{"formula": "C-containing Σ = 5 (310) CSL boundary in Cu", "xc": "VASP (PBEsol)", "work of separation [J/m2]": 2.91, "segregation energy E_seg [eV per solute]": -0.782, "segregation energy of the least favorably bound solute [eV]": -0.782, "GB excess volume [angstrom]": 0.524}